Computed values

YPd5Te [P4/mmm]; LDA; reflectance at 589 nm 57.44 %; index of refraction n for 589 nm light 2.788; extinction coefficient at 589 nm 3.443; index of refraction n for 193 nm light 1.298; extinction coefficient at 193 nm 1.889
ditantalum boride [I4/mcm]; r2SCAN; reflectance at 589 nm 49.60 %; index of refraction n for 193 nm light 2.296
ZrTa2Al4 [I4/mmm]; AM05; reflectance at 589 nm 52.93 %; index of refraction n for 589 nm light 3.475; extinction coefficient at 589 nm 3.083; index of refraction n for 193 nm light 1.706; extinction coefficient at 193 nm 2.801
GaAl2N2As [P3m1]; vdW-DF2; reflectance at 589 nm 16.65 %; index of refraction n for 589 nm light 2.318; extinction coefficient at 589 nm 0.340; index of refraction n for 193 nm light 2.052; extinction coefficient at 193 nm 2.052
Rb2Ga2PbSn [P4mm]; r2SCAN+D3(BJ) (remark: doubtful); reflectance at 589 nm 31.64 %; extinction coefficient at 589 nm 1.437
VCu8 [I4/mmm]; r2SCAN; reflectance at 589 nm 63.93 %; index of refraction n for 589 nm light 2.428; extinction coefficient at 589 nm 3.895; index of refraction n for 193 nm light 1.104; extinction coefficient at 193 nm 1.992
Hf3TiSe8 [R-3m]; rev-vdW-DF2; reflectance at 589 nm 38.09 %; index of refraction n for 589 nm light 2.463; extinction coefficient at 589 nm 1.980; index of refraction n for 193 nm light 1.928; extinction coefficient at 193 nm 1.853
Rb2LaYO4 [P2/m], constrained to the K2LaYO4 lattice; HSE06+BSE; reflectance at 589 nm 10.41 %; index of refraction n for 589 nm light 1.953